Be₂LiNaSb₂ (No. 99) by DFT-r2SCAN -> atomic volume 20.1 A^3/atom
Sc5Sb4Te (I4/m) by DFT-PBEsol -> atomic volume 24.4 A^3/atom
P2Te3 (C2/m) by vdW-DF3-opt1 -> atomic volume 25.5 A^3/atom
YAsTe (No. 62) by DFT-r2SCAN -> atomic volume 25.7 A^3/atom
Ga₆In₆As₁₁P (No. 38) by DFT-r2SCAN -> atomic volume 26.6 A^3/atom
Y₂STe₂ (No. 160) by rev-vdW-DF2 -> atomic volume 30.9 A^3/atom
IrMn₃Ti₄ (No. 47) by DFT-PBEsol -> atomic volume 13.2 A^3/atom
Al₃NiNb₂ (No. 166) by DFT-PBEsol -> atomic volume 14.6 A^3/atom
CuAuPd₄ (No. 123) by DFT-PBEsol -> atomic volume 14.4 A^3/atom
Ni2CuAg5Al2 (Pm) by EAM (force field) -> atomic volume 15.5 A^3/atom
CaBi2O4 (C2/m) by DFT (LDA) -> atomic volume 16.3 A^3/atom
TaYN₂O (No. 26) by DFT-HSE06 -> atomic volume 13.0 A^3/atom